Simulation summary

Q: What does transition-state theory on HSE06-D3(BJ)//r²SCAN+rVV10 give for the reaction O-H* + SiH3(NSi2H6) → O-SiH3* + disilazane on methylated a-SiO₂ slab modeling SiOCH, bearing 2.8 Si-CH₃ groups and 1.4 OH groups per nm² (cell footprint 1.45 nm², gas pressure set to 10 Pa) (remark: r2SCAN+rVV10 missed its lab check on sticking probabilities; one patch of a glass that a learned potential made; the slab may have a lower form)?
A: The activation energy for reaction out of the adsorbed state from the Arrhenius equation at 250 °C is 0.97 eV, the log10[k(250 °C)/s⁻¹] for the adsorbed precursor state reacting is 1.9, the log10(k_rev/s⁻¹) at 250 °C is -1.7 and the log10 of the reactive sticking probability at 250 °C is -8.8.

Task: estimate the HSE06 on r²SCAN geometries result for an In atom (bonded to 4 O and 1 H; to 5 O without the defect; 1.90 Å from the defect) at an O vacancy holding one H (charge -1; as H on metal; the missing O was bonded to 1 In and 2 Ga; nearest metals Ga at 1.6 Å, In at 2.1 Å, Ga at 2.5 Å, Zn at 3.4 Å and In at 3.5 Å) in amorphous InGaZnO4 of low density (5.53 g/cm³) (remark: such values missed their lab check, which had only other elements; a learned potential made the glass; metals trap two of the electrons, and in HSE06 such forms are almost never as stable as charge +1; includes a lasting rearrangement of the glass).
Answer: nuclear quadrupole interaction constant C_Q(¹¹⁵In) 192 MHz